| compound | space group | system | functional | remark | result |
|---|---|---|---|---|---|
| monoclinic CrPd₃Au₂ | C2/m, No. 12 | Mo-for-Cr substitution (Mo_Cr), site fraction 1/6 | r2SCAN | not the ground state; doubtful | density of states within about 0.4 eV of the Fermi level 0.681 states/eV per atom; spin polarisation near the Fermi level 30.55 %; net spin moment of the cell 17.44 μB; largest spin moment on one atom 3.475 μB |
| rhombohedral Ta₈ScV₁₅ | R3̄m, No. 166 | - | r2SCAN | - | lattice constant a 10.04 Å; lattice constant c 12.57 Å |
| Ni3N | P6322 | (11-20) surface, 11.4 Å film | HSE06 | - | calculated band gap 0.0 eV |
| tetragonal V₄Mo₅ | I4/mmm, No. 139 | (110) facet, 19.4 Å thick film | HSEsol | - | calculated band gap 0.0 eV |
| tetragonal TiPd₆Bi | P4/mmm, No. 123 | - | WC | - | density of states within about 0.4 eV of the Fermi level 0.542 states/eV per atom |
| trigonal ordered CaAuAs₀.₅Sb₀.₅ | P3m1, No. 156 | (112̄0) facet, 4.5 Å thick film | PBEsol | - | calculated smallest direct gap 0.637 eV |
| orthorhombic ScRu₂As₂ | Fmmm, No. 69 | - | r2SCAN | - | lattice constant a 5.839 Å; lattice constant b 5.841 Å; lattice constant c 9.800 Å; density 7.889 g/cm³; mean distance to the nearest neighbour 2.553 Å; mean distance from Ru to its 4 nearest neighbours 2.400 Å |
| tetragonal ScNbSi | P4/nmm, No. 129 | (100) facet, 7.7 Å thick film | optB86b-vdW | doubtful: it includes the strain energy of another functional's geometry | surface energy 2.2 J/m2 |
| Ni2Cu3Al4In | Cm | - | MACE-MPA-0 (machine-learned potential) | - | volume 14 Å³/atom |
| Li8Rh4AlGa3 | P-43m | - | LAK | - | volume 14 Å³/atom |
| tetragonal TaIrRhZn | I4̄m2, No. 119 | neutral Ta vacancy defect (Vac_Ta), 32-atom supercell | HISS | - | density of states within about 0.4 eV of the Fermi level 0.304 states/eV per atom |
| hexagonal Ta₄GaGeC₂ | P6̄m2, No. 187 | (112̄0) facet, 4.7 Å thick film | HSE06 | doubtful | density of states within about 0.2 eV of the Fermi level 0.274 states/eV per atom |
| monoclinic V₉Zn₂Si₁₆ | C2, No. 5 | intermediate pair configuration | LDA | doubtful: it includes the strain energy of another functional's geometry | interaction energy of the pair (negative for attraction) 0.201 eV |
| monoclinic ordered Hg₀.₂Zn₀.₈Se₀.₄S₀.₄Te₀.₂ | Pm, No. 6 | - | PET-OMat-S+D3(BJ) (machine-learned potential) | - | volume 23 Å³/atom |
| orthorhombic InPbClI₂ | Cmcm, No. 63 | - | LDA | doubtful: it includes the strain energy of another functional's geometry | formation energy -0.9 eV/atom |
| Ni2AuIn2 | P4/mbm | (100) surface, 3.4 Å film | vdW-DF3-opt2 | - | density of states within about 0.2 eV of the Fermi level 0.816 states/eV per atom |
| tetragonal Mo₆CoPt | P4/mmm, No. 123 | neutral C at an interstitial site (Cᵢ), 32-atom supercell | r2SCAN | - | density of states within about 0.4 eV of the Fermi level 0.910 states/eV per atom |
| BaIn2Ir4Sn4 | I-42m | As substituting for Sn, 1 in 12 | r2SCAN+rVV10+SOC | doubtful: it includes the strain energy of another functional's geometry | substitution energy 0.0 eV |
| tetragonal LuSbO₄ | P4/nbm, No. 125 | - | MACE-MPA-0 (machine-learned potential) | doubtful: the cell is unstable against strain in DFT | elastic constant C11 248.1 GPa; elastic constant C12 90.01 GPa; elastic constant C13 109.7 GPa; elastic constant C33 344.3 GPa; elastic constant C44 -103.8 GPa |
| FeCo2Pt | P4/mmm | Pd substituting for Co, 1 in 16 | vdW-DF-cx | - | density of states within about 0.4 eV of the Fermi level 1.054 states/eV per atom; spin polarisation near the Fermi level -35.31 %; net spin moment of the cell 49.24 μB; largest spin moment on one atom 2.820 μB |
| monoclinic Ga₅Al₂P₇ | Cm, No. 8 | neutral P antisite on the Al site (P_Al) (site 1 of 2), 42-atom supercell | r2SCAN | - | mean outward shift of the defect site's first shell of neighbours 0.048 Å; largest shift of a host atom 0.242 Å |
| Sr2Ag3ZnAl4 | C222 | Li substituting for Ag (4-fold site), 1 in 9 | r2SCAN+SOC | doubtful: it includes the strain energy of another functional's geometry | substitution energy 0.4 eV |
| Co2Al2Ge | P-3m1 | neutral Co interstitial, 30-atom cell | HSE06 | - | density of states within about 0.4 eV of the Fermi level 0.302 states/eV per atom |
| monoclinic Zn₃Al₃AsP₂S₃ | Cm, No. 8 | - | PBEsol | - | mean distance from As to its 4 nearest neighbours 2.409 Å; mean distance from P to its 4 nearest neighbours 2.336 Å |
| V3Ni2 | I4/mmm | (101) surface, 9.9 Å film | r2SCAN | - | mean distance to the nearest neighbour 2.439 Å; distance between the film's outermost nuclei 9.309 Å; shortest distance between two atoms 2.330 Å |
| rhombohedral Fe₄Co₃Ni₉ | R3̄m, No. 166 | - | r2SCAN-L | - | density of states within about 0.4 eV of the Fermi level 0.700 states/eV per atom; spin polarisation near the Fermi level -56.41 %; largest spin moment on one atom 2.905 μB |
| monoclinic Rh₄CoNi₅ | C2/m, No. 12 | - | r2SCAN | - | lattice constant a 13.20 Å; lattice constant b 3.665 Å; lattice constant c 5.137 Å; density 10.46 g/cm³; mean distance to the nearest neighbour 2.539 Å; β of the conventional cell 102.7 ° |
| Ti₂Sn | - | (101̄0) thin film, thickness ~8 Å, Pb replacing the outermost Sn atoms | vdW-DF3-opt2 | - | work function 4.4 eV |
| Li2PdTeO6 | R3 | neutral Te-on-Pd antisite, 40-atom cell, from the pure elements | HSE06 | - | formation energy -0.1 eV |
| monoclinic HfSTe | Pm, No. 6 | two-dimensional crystal, 1L | rev-vdW-DF2 | doubtful: the cells may differ in a second way, such as a distortion that only some of them made, so their differences needn't come from the stated change | cleavage energy 0.3 J/m2 |
| hexagonal ScZrIn | P6₃/mmc, No. 194 | (101̄0) facet, 17.3 Å thick film | vdW-DF2 | doubtful: it includes the strain energy of another functional's geometry | surface energy 1.1 J/m2 |
| cubic ZrNbW₄ | F4̄3m, No. 216 | Hf-for-W substitution (Hf_W), site fraction 1/16 | MACE-MPA-0 (machine-learned potential) | - | substitution energy 1.0 eV |